post-perovskite MgGeO3 [Cmcm], (001) surface / r2SCAN+rVV10 (remark: from the mean of two faces 1.6 eV apart; about 1.8 eV less on a face of like energy) / semilocal electron affinity χ = E_vac − EC: 3.89 eV / ionization potential (semilocal DFT): 7.58 eV
NbBr4Cl [P-1] / DFT-HSE06 / theoretical band gap: 2.5 eV